[DFT-PBEsol] Pd5 Sn1 Y1 (P4/mmm), Sc_{Y} center, 25% Sc-doped: density of states within about 0.4 eV of the Fermi level = 0.238 states/eV per atom
[DFT-PBEsol] As2 Co2 Ni3 (Ibam): density of states within about 0.4 eV of the Fermi level = 0.863 states/eV per atom
[optB88-vdW] Au2 Ba1 Ga2 (P4/nmm): density of states within about 0.4 eV of the Fermi level = 0.544 states/eV per atom
[r²SCAN+SOC] Ga1 Ru3 Ti2 (P4/mmm), V_{Ru}× center (next to 8 Ti), 24 atoms/cell (remark: doubtful): density of states within about 0.4 eV of the Fermi level = 0.518 states/eV per atom